{"formula": "monoclinic Ge3Te2O12", "sg": "#14", "xc": "HSEsol", "computed direct band gap [eV]": 4.25, "computed energy gap including spin-orbit interaction [eV]": 4.22, "calculated density [g/cm³]": 4.91, "ΔE vs. competing phases [meV per atom]": 62}